With PBEsol, we obtain for the (110) surface plane of inverse Heusler Mn2RuSi (t_film = 4.1 Å) a vacuum work function of 4.4 eV.